{"formula": "(311)-oriented Heusler Ni2TiIn surface", "case": "spin-unpolarized", "xc": "DFT-PBEsol", "surface energy [J/m2]": 2.06}
{"formula": "(111)-oriented Zr4IrCu surface", "sg": "I422", "xc": "DFT (r2SCAN)", "surface energy [J/m2]": 1.94}
{"formula": "(211)-oriented CuZnAuSnS4 surface", "sg": "I-4", "xc": "r²SCAN+rVV10", "surface energy [J/m2]": 0.54}
{"formula": "InNbO4", "sg": "P2/c", "case": "(11-1) surface", "xc": "r²SCAN+rVV10", "surface energy [J/m2]": 1.20}
{"formula": "(10-10)-oriented BaPt3Au2 surface", "sg": "P6/mmm", "xc": "DFT (r2SCAN)", "surface energy [J/m2]": 1.25}
{"formula": "(101)-oriented Y2Ir2Cu surface", "sg": "Immm", "xc": "DFT (r2SCAN)", "surface energy [J/m2]": 1.53}
{"formula": "(001)-oriented Er3PdSn3 surface", "sg": "C2/m", "xc": "DFT (r2SCAN)", "surface energy [J/m2]": 1.06}
{"formula": "MgHgCd2S4", "sg": "I-42m", "case": "(110) surface", "xc": "r²SCAN+rVV10", "surface energy [J/m2]": 0.58}
{"formula": "(10-1)-oriented Ti7Re(CO3)16 surface", "sg": "P-1", "xc": "DFT (r2SCAN)", "remark": "may be polar", "surface energy [J/m2]": 0.65}
{"formula": "(11-20)-oriented Ba3V2S8 surface", "sg": "R-3m", "xc": "r²SCAN+rVV10", "surface energy [J/m2]": 0.48}
{"formula": "(110)-oriented PbIn7Ga24N32 surface", "sg": "P-43m", "xc": "DFT (r2SCAN)", "surface energy [J/m2]": 1.59}
{"formula": "(103)-oriented Cr2MnFeAl2 surface", "sg": "P4mm", "xc": "DFT (r2SCAN)", "surface energy [J/m2]": 1.87}
{"formula": "La12Ag3InGe4S28", "sg": "P3", "case": "(11-22) surface", "xc": "DFT (r2SCAN)", "remark": "perhaps lowered by a distortion", "surface energy [J/m2]": 0.61}
{"formula": "Ac7Rh5", "sg": "Cmcm", "case": "(021) surface", "xc": "DFT (r2SCAN)", "surface energy [J/m2]": 0.64}
{"formula": "(001)-oriented Hf2GaSb3 surface", "sg": "P-4m2", "xc": "r²SCAN+rVV10", "surface energy [J/m2]": 1.06}
{"formula": "(001)-oriented LaRuSi surface", "sg": "P4/nmm", "xc": "r²SCAN+rVV10", "surface energy [J/m2]": 0.58}
{"formula": "(001)-oriented TaNbMo surface", "sg": "Fmm2", "xc": "DFT (r2SCAN)", "surface energy [J/m2]": 2.56}
{"formula": "(310)-oriented Th2ScGa2 surface", "sg": "P4/mbm", "xc": "DFT (r2SCAN)", "surface energy [J/m2]": 1.44}
{"formula": "(100)-oriented N6SO2 surface", "sg": "C2/c", "xc": "r²SCAN+rVV10", "surface energy [J/m2]": 0.08}
{"formula": "kosmochlor (NaCrSi2O6)", "case": "(22-1) surface plane", "xc": "r²SCAN+U", "surface energy [J/m2]": 1.28}
{"formula": "K3BiTe3", "sg": "P213", "case": "(210) surface", "xc": "DFT (r2SCAN)", "surface energy [J/m2]": 0.24}
{"formula": "(001)-oriented La3Si surface", "sg": "P42/n", "xc": "DFT-PBEsol", "surface energy [J/m2]": 0.92}
{"formula": "Fe3CuN", "sg": "Pm-3m", "case": "(100) surface", "xc": "DFT (r2SCAN)", "surface energy [J/m2]": 1.71}
{"formula": "(10-11)-oriented Zr7Co3 surface", "sg": "P63mc", "case": "spin-unpolarized", "xc": "DFT (r2SCAN)", "surface energy [J/m2]": 1.92}